Simulation summary

| Crystal | Space group | Case | Functional | Remark | Result |
|---|---|---|---|---|---|
| Ta<sub>2</sub>O<sub>5</sub> | Cmcm, orthorhombic | - | r2SCAN | - | average on-site force constant of Ta 566 N/m; average on-site force constant of O 259 N/m |
| Y<sub>3</sub>In<sub>5</sub>O<sub>12</sub> | Ia-3d, cubic | evaluated at temperature T = 300 K | r2SCAN | - | median mean free path of heat carriers 30 nm; median v<sub>g</sub> of heat-carrying phonons 2.7 km s⁻¹; median relaxation time τ of the heat carriers 9.5 ps |
| Tl<sub>2</sub>ZnI<sub>4</sub> | P2<sub>1</sub>, monoclinic | - | r2SCAN+rVV10 and r2SCAN | - | C46 -0.6 GPa |
| Sr<sub>2</sub>Al(CO<sub>3</sub>)F<sub>5</sub> | P2<sub>1</sub>/c, monoclinic | - | r2SCAN | - | electron Fröhlich parameter α<sub>e</sub> 4.00; electron polaron binding energy E<sub>p</sub> 210 meV; electron-polaron mass m<sub>pol</sub> 1.6 m0; average ħω_LO 50 meV |
| AgBiSnS<sub>3</sub> | P2<sub>1</sub>/m, monoclinic | valence-band holes | r2SCAN with spin–orbit coupling | The undoped crystal's own electrons and holes change the coefficient by 10 μV/K or more up to 10¹⁸ per cm³ at 900 K, and the second set's often at heavier doping and lower temperature too. Those values hang on the gap, and on giving electrons and holes the same relaxation time. r2SCAN usually makes a gap too narrow. HSE06 gives these bands a gap of 1.23 eV | Seebeck coefficient at 600 K and a carrier concentration of 1e+18 cm⁻³ 618 μV/K; Seebeck coefficient at 600 K and a carrier concentration of 1e+19 cm⁻³ 421 μV/K; Seebeck coefficient at 600 K and a carrier concentration of 1e+20 cm⁻³ 232 μV/K; Seebeck coefficient at 600 K and a carrier concentration of 1e+21 cm⁻³ 83 μV/K |
| MgS<sub>2</sub>O<sub>6</sub>F<sub>2</sub> | P-3, trigonal | - | r2SCAN+rVV10 | - | upper limit of the phonon spectrum 1371 cm⁻¹; ω<sub>LO</sub>,max at Γ 1371 cm⁻¹; ⟨ω<sub>ph</sub>⟩ 514 cm⁻¹; Debye temperature Θ<sub>D</sub> based on the mean phonon frequency ⟨ω⟩ 986 K; widest phononic band gap 246 cm⁻¹; ZPE 95.6 meV atom⁻¹ |
| SrPd<sub>2</sub>Al | Pmmn, orthorhombic | - | r2SCAN | - | electron–phonon coupling constant λ 0.21; percentage of the electron-phonon coupling constant λ from the three lowest branches 26 %; superconducting transition temperature 0.00 K; anisotropic superconducting transition temperature 0.00 K; Sommerfeld constant γ including the electron-phonon factor (1 + λ) 3.8 mJ/(K² mol of formula units); N(E<sub>F</sub>) for both spins 0.33 per eV per atom |
| BaCaO₂ | Pnma | valence-band holes | HSE06 with spin–orbit coupling | - | Seebeck coefficient at 900 K and a carrier concentration of 1e+18 cm⁻³ 746 μV/K; Seebeck coefficient at 900 K and a carrier concentration of 1e+19 cm⁻³ 547 μV/K; Seebeck coefficient at 900 K and a carrier concentration of 1e+20 cm⁻³ 351 μV/K; Seebeck coefficient at 900 K and a carrier concentration of 1e+21 cm⁻³ 166 μV/K |
| KC3O4N3 | C2/m | electrons | r2SCAN with spin–orbit coupling | The undoped crystal's own electrons and holes change the coefficient by 10 μV/K or more up to 10¹⁸ per cm³ at 900 K, and the second set's often at heavier doping and lower temperature too. Those values hang on the gap, and on giving electrons and holes the same relaxation time. r2SCAN usually makes a gap too narrow. HSE06 gives these bands a gap of 1.61 eV | Seebeck coefficient at 900 K and a carrier concentration of 1e+18 cm⁻³ -565 μV/K; Seebeck coefficient at 900 K and a carrier concentration of 1e+19 cm⁻³ -518 μV/K; Seebeck coefficient at 900 K and a carrier concentration of 1e+20 cm⁻³ -322 μV/K; Seebeck coefficient at 900 K and a carrier concentration of 1e+21 cm⁻³ -127 μV/K |
| RbLi(BH₄)₂ | Cmc2₁, orthorhombic | - | r2SCAN | has imaginary modes | clamped-ion dielectric permittivity ε(∞) 2.44; n 1.56; birefringence 0.021; below-bandgap Fresnel reflectance 0.048; electronic polarisability 9.68 Å³ per formula unit; highest LO frequency of the IR-active modes 2467 cm⁻¹ |
| Zr2Ga | I4/mcm | - | r2SCAN | - | thermal pressure coefficient along the a axis at room temperature 2.8 MPa/K; thermal pressure slope ∂P<sub>th</sub>/∂T along b at room temperature 2.8 MPa/K; c-axis thermal pressure coefficient at room temperature 3.7 MPa/K |
| Ba2LaO3 | Immm | - | r2SCAN | - | one-dimensional r.m.s. amplitude of vibration of barium atoms at 0 K 0.037 angstrom; one-dimensional r.m.s. amplitude of vibration of lanthanum atoms at 0 K 0.036 angstrom; one-dimensional r.m.s. amplitude of vibration of oxygen atoms at 0 K 0.067 angstrom |
| α-NdB<sub>3</sub>O<sub>6</sub> | - | electrons as charge carriers | HSE06 | - | Seebeck coefficient at 900 K and a carrier concentration of 1e+18 cm⁻³ -794 μV/K; Seebeck coefficient at 900 K and a carrier concentration of 1e+19 cm⁻³ -596 μV/K; Seebeck coefficient at 900 K and a carrier concentration of 1e+20 cm⁻³ -398 μV/K; Seebeck coefficient at 900 K and a carrier concentration of 1e+21 cm⁻³ -198 μV/K |
| Ba<sub>2</sub>PtSe | R-3m, rhombohedral | - | r2SCAN+rVV10 | - | constant-volume specific heat capacity at 298 K 0.179 J g⁻¹ K⁻¹ |
| Ti<sub>2</sub>O(PO<sub>4</sub>)<sub>2</sub> | P-1, triclinic | valence-band holes | r2SCAN with spin–orbit coupling | The holes are so heavy that they may hop rather than move in bands, which the calculation assumes | Seebeck coefficient at room temperature and a carrier concentration of 1e+18 cm⁻³ 719 μV/K; Seebeck coefficient at room temperature and a carrier concentration of 1e+19 cm⁻³ 520 μV/K; Seebeck coefficient at room temperature and a carrier concentration of 1e+20 cm⁻³ 321 μV/K; Seebeck coefficient at room temperature and a carrier concentration of 1e+21 cm⁻³ 115 μV/K |
| Cu2SiSe3 | Cmc21 | holes | HSE06 with spin–orbit coupling | - | Seebeck coefficient at room temperature and a carrier concentration of 1e+18 cm⁻³ 550 μV/K; Seebeck coefficient at room temperature and a carrier concentration of 1e+19 cm⁻³ 355 μV/K; Seebeck coefficient at room temperature and a carrier concentration of 1e+20 cm⁻³ 181 μV/K; Seebeck coefficient at room temperature and a carrier concentration of 1e+21 cm⁻³ 60 μV/K |